Computed values

Formula	System	Theory	Remark	Result
wurtzite AlN with Ta replacing Al at the 180° domain wall on (213̄0)	IDB* domain wall, kink-to-kink distance 2½ cells, step carried by the kinks already present, charge state q = +2, planar defect density of 1 per 82 Å² of wall	r2SCAN+rVV10	not checked against measurements; uncorrected for its images' field, which can attract the wall	domain-wall step barrier through the defect, easier direction 0.672 eV; activation energy for the domain wall to step through the defect (harder direction) 0.674 eV; overall migration barrier of the domain wall past the defect in the easier direction 1.123 eV; overall activation energy for the domain wall to cross the defect, harder direction 1.181 eV
Zn-for-Li substitution at a (112̄0)-plane 180° domain wall in the R3c phase of LiNbO₃	Y-wall, charge state +1, defect site (0.25, 0.25, 0.25) in rhombohedral coordinates of the non-polar reference structure, 82 Å² wall area per defect	r2SCAN on r2SCAN+rVV10 geometries	not checked against measurements; uncorrected for its images' field, which can attract the wall	domain-wall step barrier through the defect, easier direction 0.220 eV; activation energy for the domain wall to step through the defect (harder direction) 0.242 eV; overall migration barrier of the domain wall past the defect in the easier direction 0.273 eV; overall activation energy for the domain wall to cross the defect, harder direction 0.279 eV
(112̄0) 180° domain wall decorated with a nitrogen vacancy in wurtzite AlN	(11-20) armchair IDB, defect in the +3 charge state, 107 Å² of wall per defect, wall constrained to stay flat while moving	r2SCAN+rVV10	not checked against measurements; uncorrected for its images' field, which can attract the wall	domain-wall step barrier through the defect, easier direction 1.634 eV; activation energy for the domain wall to step through the defect (harder direction) 1.634 eV; overall migration barrier of the domain wall past the defect in the easier direction 2.455 eV; overall activation energy for the domain wall to cross the defect, harder direction 2.687 eV
O-bound H⁺ at the 180° DW on (100) in o-ZrO₂ (Pca2_1)	with the tetragonal pattern reversed and the polar layers in register, charge +1, defect at (0.25, 0.75, 0.25) of the non-polar parent's cell, 3-fold O site, one defect per 51 Å² of wall, wall moving with oxygen crossing the cation plane	r2SCAN on r2SCAN+rVV10 geometries	not checked against measurements; uncorrected for its images' field, which can attract the wall	domain-wall step barrier through the defect, easier direction 0.000 eV; activation energy for the domain wall to step through the defect (harder direction) 0.174 eV; overall migration barrier of the domain wall past the defect in the easier direction 0.397 eV; overall activation energy for the domain wall to cross the defect, harder direction 0.401 eV
V_Al–O_N complex at the 180° (101̄0) domain wall in wurtzite AlN	IDB*-type inversion domain wall (zigzag), defect in the -2 charge state at (0.333, 0.667, 0) and (0.333, 0.667, -0.5) of the non-polar reference cell, areal defect density 1/93 Å⁻², flat-wall migration	r2SCAN on r2SCAN+rVV10 geometries	not checked against measurements; the defect partly reverses its neighbours; uncorrected for its images' field, which can attract the wall	domain-wall step barrier through the defect, easier direction 1.815 eV; activation energy for the domain wall to step through the defect (harder direction) 2.285 eV; overall migration barrier of the domain wall past the defect in the easier direction 3.454 eV; overall activation energy for the domain wall to cross the defect, harder direction 4.285 eV
substitutional strontium at the Hf site in the 180° polarization domain wall lying on (010) in Pca2_1 HfO₂	DW type: locally Pbca with tetragonal pattern inverted and no polar-layer offset, charge: -2, defect position in nonpolar parent cell: (0, 0, 0), DW area per defect: 53 Å², DW motion: O through the cation plane	r2SCAN on r2SCAN+rVV10 geometries	not checked against measurements; uncorrected for its images' field, which can attract the wall	domain-wall step barrier through the defect, easier direction 0.890 eV; activation energy for the domain wall to step through the defect (harder direction) 0.972 eV; overall migration barrier of the domain wall past the defect in the easier direction 1.006 eV; overall activation energy for the domain wall to cross the defect, harder direction 1.114 eV
wurtzite GaN with Si replacing Ga at the 180° domain wall on (213̄0)	IDB* domain wall, kink-to-kink distance 2½ cells, step carried by the kinks already present, charge state q = +1, planar defect density of 1 per 87 Å² of wall	HSE06 on r2SCAN+rVV10 geometries	not checked against measurements; uncorrected for its images' field, which can attract the wall	domain-wall step barrier through the defect, easier direction 1.687 eV; activation energy for the domain wall to step through the defect (harder direction) 1.688 eV; overall migration barrier of the domain wall past the defect in the easier direction 1.687 eV; overall activation energy for the domain wall to cross the defect, harder direction 1.737 eV
substitutional tantalum at the Hf site in the 180° polarization domain wall lying on (010) in Pca2_1 Hf₀.₅Zr₀.₅O₂	tetragonal pattern preserved, polar layers aligned, layered cation ordering alternating along c, charge state +1, defect at (0, 0, 0) in the nonpolar parent cell, one defect per 53 Å² of wall area, wall motion with O remaining inside its cation tetrahedron	HSE06 on r2SCAN+rVV10 geometries	not checked against measurements; uncorrected for its images' field, which can attract the wall	domain-wall step barrier through the defect, easier direction 0.300 eV; activation energy for the domain wall to step through the defect (harder direction) 0.355 eV; overall migration barrier of the domain wall past the defect in the easier direction 0.337 eV; overall activation energy for the domain wall to cross the defect, harder direction 0.355 eV
substitutional lanthanum at the Hf site in the 180° polarization domain wall lying on (010) in Pca2_1 Hf₀.₅Zr₀.₅O₂	with the tetragonal pattern reversed and the polar layers in register, which is locally Pbca, cations ordered in planes that alternate along c, at +1% biaxial strain across the polar axis, charge -1, defect at (0, 0, 0) of the non-polar parent's cell, one defect per 53 Å² of wall, wall moving with oxygen crossing the cation plane	HSE06 on r2SCAN+rVV10 geometries	not checked against measurements; uncorrected for its images' field, which can attract the wall	domain-wall step barrier through the defect, easier direction 0.927 eV; activation energy for the domain wall to step through the defect (harder direction) 0.981 eV; overall migration barrier of the domain wall past the defect in the easier direction 0.992 eV; overall activation energy for the domain wall to cross the defect, harder direction 1.060 eV
wurtzite AlN with Y replacing Al at the 180° domain wall on (101̄0)	-2% in-plane (0001) biaxial strain, zigzag inversion domain wall IDB*, charge 0, wall coverage of one defect per 92 Å², sideways motion with the wall held flat	HSE06 on r2SCAN+rVV10 geometries	not checked against measurements	domain-wall step barrier through the defect, easier direction 4.048 eV; activation energy for the domain wall to step through the defect (harder direction) 4.095 eV; overall migration barrier of the domain wall past the defect in the easier direction 4.160 eV; overall activation energy for the domain wall to cross the defect, harder direction 4.204 eV; barrier to domain-wall motion in the defect-free reference, same wall area 3.769 eV
wurtzite AlN with Zr replacing Al at the 180° domain wall on (213̄0)	IDB* domain wall, kink-to-kink distance 2½ cells, step carried by the kinks already present, charge state q = +1, planar defect density of 1 per 82 Å² of wall	LDA on r2SCAN+rVV10 geometries	not checked against measurements; uncorrected for its images' field, which can attract the wall	domain-wall step barrier through the defect, easier direction 0.665 eV; activation energy for the domain wall to step through the defect (harder direction) 0.676 eV; overall migration barrier of the domain wall past the defect in the easier direction 1.082 eV; overall activation energy for the domain wall to cross the defect, harder direction 1.091 eV
wurtzite AlN with Ba replacing Al at the 180° domain wall on (101̄0)	IDB* zigzag inversion boundary, net charge -1 on the defect, defect density on the wall 1 per 93 Å², wall moving as a whole flat front	PBEsol on r2SCAN+rVV10 geometries	not checked against measurements; uncorrected for its images' field, which can attract the wall	domain-wall step barrier through the defect, easier direction 3.543 eV; activation energy for the domain wall to step through the defect (harder direction) 3.670 eV; overall migration barrier of the domain wall past the defect in the easier direction 3.769 eV; overall activation energy for the domain wall to cross the defect, harder direction 3.862 eV
Al substituting for Hf paired with an O vacancy at the 180° domain wall on (010) in polar orthorhombic (Pca2₁) HfO₂	X_2^- mode changes sign across the DW, polar layers unshifted (locally Pbca), q = +1, pair at (0, 0, 0) and (0.25, -0.25, 0.25) in the nonpolar reference cell, O_3c site, 1 pair/53 Å² of DW, DW motion by O shifts across the cation plane	r2SCAN on r2SCAN+rVV10 geometries	not checked against measurements; uncorrected for its images' field, which can attract the wall	domain-wall step barrier through the defect, easier direction 0.994 eV; activation energy for the domain wall to step through the defect (harder direction) 1.098 eV; overall migration barrier of the domain wall past the defect in the easier direction 1.158 eV; overall activation energy for the domain wall to cross the defect, harder direction 1.159 eV
dopant–vacancy pair (Mn on Ti, vacancy on O) at the 180° domain wall parallel to (100) in tetragonal PbTiO₃	epitaxially strained to SrTiO₃ along a and b, q = 0, defect sites (0.5, 0.5, 0.5) and (0.5, 0, 0.5) in the nonpolar reference cell, 1 complex per 65 Å² of DW, DW constrained to migrate as a flat plane	LDA on r2SCAN+rVV10 geometries	not checked against measurements; may not be converged with the cell's length	domain-wall step barrier through the defect, easier direction 0.137 eV; activation energy for the domain wall to step through the defect (harder direction) 0.138 eV; overall migration barrier of the domain wall past the defect in the easier direction 0.840 eV; overall activation energy for the domain wall to cross the defect, harder direction 0.842 eV; barrier to domain-wall motion in the defect-free reference, same wall area 0.360 eV
Gd in place of Hf at the head-to-tail 90° domain wall on (011) in polar orthorhombic (Pca21) HfO2	a twin that exchanges b and c, by the operation (a,c,b), charge -1, defect at (0.5, 0.5, 0) of the non-polar parent's cell, one defect per 74 Å² of wall, wall moving with oxygen staying in its cation tetrahedron	r2SCAN on r2SCAN+rVV10 geometries	not checked against measurements; the periodic cell distorts the wall's potential step; the wall slides freely from some places; no true barrier, as the top lies below an end in this method; uncorrected for its images' field, which can attract the wall	domain-wall step barrier through the defect, easier direction -0.001 eV; activation energy for the domain wall to step through the defect (harder direction) 0.160 eV
wurtzite GaN with Fe replacing Ga at the 180° domain wall on (101̄0)	IDB* zigzag inversion boundary, net charge 0 on the defect, defect density on the wall 1 per 99 Å², wall moving as a whole flat front	PBEsol on r2SCAN+rVV10 geometries	not checked against measurements	domain-wall step barrier through the defect, easier direction 3.063 eV; activation energy for the domain wall to step through the defect (harder direction) 3.128 eV; overall migration barrier of the domain wall past the defect in the easier direction 3.381 eV; overall activation energy for the domain wall to cross the defect, harder direction 3.382 eV; barrier to domain-wall motion in the defect-free reference, same wall area 3.305 eV
substitutional hydrogen at the O site in the 180° polarization domain wall lying on (010) in Pca2_1 HfO₂	sign-flipped tetragonal distortion, zero polar-layer shift, Pbca-like at the wall, q = +1, defect at x = 0.25, y = 0.25, z = 0.25 of the nonpolar parent cell, 4-fold O site, areal density 1/(53 Å²) on the wall, wall migration with oxygen passing through the plane of cations	r2SCAN on r2SCAN+rVV10 geometries	not checked against measurements; uncorrected for its images' field, which can attract the wall	domain-wall step barrier through the defect, easier direction 1.035 eV; activation energy for the domain wall to step through the defect (harder direction) 1.073 eV; overall migration barrier of the domain wall past the defect in the easier direction 1.097 eV; overall activation energy for the domain wall to cross the defect, harder direction 1.098 eV
tetragonal PbTiO₃, 180° DW, (110) wall plane, V_Pb at the wall	coherently strained on SrTiO₃, defect in the -2 charge state at (0, 0, 0) of the non-polar reference cell, areal defect density on the wall 1/91 Å⁻²	PBEsol on r2SCAN+rVV10 geometries	not checked against measurements; uncorrected for its images' field, which can attract the wall	domain-wall step barrier through the defect, easier direction 0.250 eV; activation energy for the domain wall to step through the defect (harder direction) 0.250 eV; overall migration barrier of the domain wall past the defect in the easier direction 0.430 eV; overall activation energy for the domain wall to cross the defect, harder direction 0.430 eV
(Mg_Al, O_N) defect pair at the 180° domain wall parallel to (101̄0) in hexagonal wurtzite AlN	IDB*-type inversion domain wall (zigzag), defect in the 0 charge state at (0.333, 0.667, 0) and (0.333, 0.667, -0.5) of the non-polar reference cell, areal defect density 1/93 Å⁻², flat-wall migration	LDA on r2SCAN+rVV10 geometries	not checked against measurements	domain-wall step barrier through the defect, easier direction 2.898 eV; activation energy for the domain wall to step through the defect (harder direction) 3.041 eV; overall migration barrier of the domain wall past the defect in the easier direction 3.127 eV; overall activation energy for the domain wall to cross the defect, harder direction 3.545 eV; barrier to domain-wall motion in the defect-free reference, same wall area 2.976 eV
H in place of O at the 180° domain wall on (010) in polar orthorhombic (Pca21) Hf0.5Zr0.5O2	with the tetragonal pattern kept and the polar layers in register, cations ordered in planes that alternate along c, charge +1, defect at (0.25, 0.75, 0.25) of the non-polar parent's cell, 3-fold O site, one defect per 53 Å² of wall, wall moving with oxygen staying in its cation tetrahedron	LDA on r2SCAN+rVV10 geometries	not checked against measurements; uncorrected for its images' field, which can attract the wall	domain-wall step barrier through the defect, easier direction 0.034 eV; activation energy for the domain wall to step through the defect (harder direction) 0.072 eV; overall migration barrier of the domain wall past the defect in the easier direction 0.161 eV; overall activation energy for the domain wall to cross the defect, harder direction 0.188 eV
vacant O site at the 180° domain wall lying in the (010) plane of the polar o-phase (Pca2₁) of Hf₀.₅Zr₀.₅O₂	with the tetragonal pattern reversed and the polar layers in register, which is locally Pbca, cations ordered in planes that alternate along c, at +1% biaxial strain across the polar axis, charge +2, defect at (0.25, 0.75, 0.25) of the non-polar parent's cell, 3-fold O site, one defect per 53 Å² of wall, wall moving with oxygen crossing the cation plane	HSE06 on r2SCAN+rVV10 geometries	not checked against measurements; uncorrected for its images' field, which can attract the wall	domain-wall step barrier through the defect, easier direction 1.008 eV; activation energy for the domain wall to step through the defect (harder direction) 1.105 eV; overall migration barrier of the domain wall past the defect in the easier direction 1.225 eV; overall activation energy for the domain wall to cross the defect, harder direction 1.225 eV
dopant–vacancy pair (Mg on Ti, vacancy on O) at the 180° domain wall parallel to (100) in tetragonal BaTiO₃	epitaxially strained to SrTiO₃ along a and b, q = 0, defect sites (0.5, 0.5, 0.5) and (0.5, 0.5, 0) in the nonpolar reference cell, 1 complex per 65 Å² of DW, DW constrained to migrate as a flat plane	LDA on r2SCAN+rVV10 geometries	not checked against measurements; the defect partly reverses its neighbours; may not be converged with the cell's length	domain-wall step barrier through the defect, easier direction 0.150 eV; activation energy for the domain wall to step through the defect (harder direction) 0.156 eV; overall migration barrier of the domain wall past the defect in the easier direction 0.380 eV; overall activation energy for the domain wall to cross the defect, harder direction 0.418 eV
interstitial Li at the 180° domain wall on (010) in polar orthorhombic (Pca21) Hf0.5Zr0.5O2	for a defect in the +1 charge state at (0, 0, 0.5) of the nonpolar parent cell, one per 53 Å² of wall, cation layers alternating along c, tetragonal distortion inverted, polar layers in registry, Pbca-like wall advancing as O moves through the cation plane	PBEsol on r2SCAN+rVV10 geometries	not checked against measurements; uncorrected for its images' field, which can attract the wall	domain-wall step barrier through the defect, easier direction 0.749 eV; activation energy for the domain wall to step through the defect (harder direction) 0.775 eV; overall migration barrier of the domain wall past the defect in the easier direction 0.873 eV; overall activation energy for the domain wall to cross the defect, harder direction 0.873 eV
Sn-for-Nb substitution at a (112̄0)-plane 180° domain wall in the R3c phase of LiNbO₃	Y-wall, charge state -1, defect site (0, 0, 0) in rhombohedral coordinates of the non-polar reference structure, 82 Å² wall area per defect	r2SCAN+rVV10	not checked against measurements; uncorrected for its images' field, which can attract the wall	domain-wall step barrier through the defect, easier direction 0.138 eV; activation energy for the domain wall to step through the defect (harder direction) 0.138 eV; overall migration barrier of the domain wall past the defect in the easier direction 0.355 eV; overall activation energy for the domain wall to cross the defect, harder direction 0.355 eV
wurtzite AlN with Li replacing Al at the 180° domain wall on (112̄0)	(11-20) armchair IDB, defect in the -2 charge state, 107 Å² of wall per defect, wall constrained to stay flat while moving	HSE06 on r2SCAN+rVV10 geometries	not checked against measurements; uncorrected for its images' field, which can attract the wall	domain-wall step barrier through the defect, easier direction 1.671 eV; activation energy for the domain wall to step through the defect (harder direction) 1.671 eV; overall migration barrier of the domain wall past the defect in the easier direction 2.139 eV; overall activation energy for the domain wall to cross the defect, harder direction 2.140 eV
W in place of Hf at the 180° domain wall on (010) in polar orthorhombic (Pca21) Hf0.5Zr0.5O2	with the tetragonal pattern kept and the polar layers in register, cations ordered in planes that alternate along c, charge +2, defect at (0, 0, 0) of the non-polar parent's cell, one defect per 53 Å² of wall, wall moving with oxygen staying in its cation tetrahedron	LDA on r2SCAN+rVV10 geometries	not checked against measurements; the wall slides freely from some places; uncorrected for its images' field, which can attract the wall	domain-wall step barrier through the defect, easier direction 0.398 eV; activation energy for the domain wall to step through the defect (harder direction) 0.568 eV; overall migration barrier of the domain wall past the defect in the easier direction 0.615 eV; overall activation energy for the domain wall to cross the defect, harder direction 0.615 eV
vacant O site at the 180° domain wall lying in the (010) plane of the polar o-phase (Pca2₁) of ZrO₂	tetragonal mode preserved across the wall, polar layers in registry, charge state 0, defect at (0.25, 0.75, 0.25) in the nonpolar parent cell, 3-fold coordinated O site, one defect per 54 Å² of wall, wall motion with O remaining inside its cation tetrahedron	HSE06 on r2SCAN+rVV10 geometries	not checked against measurements	domain-wall step barrier through the defect, easier direction 0.021 eV; activation energy for the domain wall to step through the defect (harder direction) 0.144 eV; overall migration barrier of the domain wall past the defect in the easier direction 0.231 eV; overall activation energy for the domain wall to cross the defect, harder direction 0.232 eV; barrier to domain-wall motion in the defect-free reference, same wall area 0.041 eV
wurtzite ZnO with La replacing Zn at the 180° domain wall on (213̄0)	IDB* domain wall, kink-to-kink distance 2½ cells, step carried by the kinks already present, charge state q = +1, planar defect density of 1 per 89 Å² of wall	r2SCAN+rVV10	not checked against measurements; uncorrected for its images' field, which can attract the wall	domain-wall step barrier through the defect, easier direction 0.226 eV; activation energy for the domain wall to step through the defect (harder direction) 0.238 eV; overall migration barrier of the domain wall past the defect in the easier direction 0.600 eV; overall activation energy for the domain wall to cross the defect, harder direction 0.629 eV
substitutional fluorine at the O site in the 180° polarization domain wall lying on (010) in Pca2_1 HfO₂	sign-flipped tetragonal distortion, zero polar-layer shift, Pbca-like at the wall, q = +1, defect at x = 0.25, y = 0.25, z = 0.25 of the nonpolar parent cell, 4-fold O site, areal density 1/(53 Å²) on the wall, wall migration with oxygen passing through the plane of cations	LDA on r2SCAN+rVV10 geometries	not checked against measurements; uncorrected for its images' field, which can attract the wall	domain-wall step barrier through the defect, easier direction 0.930 eV; activation energy for the domain wall to step through the defect (harder direction) 0.949 eV; overall migration barrier of the domain wall past the defect in the easier direction 0.963 eV; overall activation energy for the domain wall to cross the defect, harder direction 0.963 eV
F-for-O substitution at a (112̄0)-plane 180° domain wall in the R3c phase of LiNbO₃	Y-wall, charge state +1, defect site (0.875, 0.25, 0.625) in rhombohedral coordinates of the non-polar reference structure, 82 Å² wall area per defect	HSE06 on r2SCAN+rVV10 geometries	not checked against measurements; uncorrected for its images' field, which can attract the wall	domain-wall step barrier through the defect, easier direction 0.052 eV; activation energy for the domain wall to step through the defect (harder direction) 0.075 eV; overall migration barrier of the domain wall past the defect in the easier direction 0.278 eV; overall activation energy for the domain wall to cross the defect, harder direction 0.316 eV
wurtzite GaN with Sc replacing Ga at the 180° domain wall on (101̄0)	IDB* zigzag inversion boundary, net charge 0 on the defect, defect density on the wall 1 per 99 Å², wall moving as a whole flat front	r2SCAN+rVV10	not checked against measurements	domain-wall step barrier through the defect, easier direction 3.257 eV; activation energy for the domain wall to step through the defect (harder direction) 3.390 eV; overall migration barrier of the domain wall past the defect in the easier direction 3.562 eV; overall activation energy for the domain wall to cross the defect, harder direction 3.575 eV; barrier to domain-wall motion in the defect-free reference, same wall area 3.439 eV
substitutional aluminum at the Zr site in the 180° polarization domain wall lying on (010) in Pca2_1 ZrO₂	DW type: locally Pbca with tetragonal pattern inverted and no polar-layer offset, charge: -1, defect position in nonpolar parent cell: (0, 0, 0), DW area per defect: 54 Å², DW motion: O through the cation plane	HSE06 on r2SCAN+rVV10 geometries	not checked against measurements; uncorrected for its images' field, which can attract the wall	domain-wall step barrier through the defect, easier direction 0.586 eV; activation energy for the domain wall to step through the defect (harder direction) 0.844 eV; overall migration barrier of the domain wall past the defect in the easier direction 1.018 eV; overall activation energy for the domain wall to cross the defect, harder direction 1.048 eV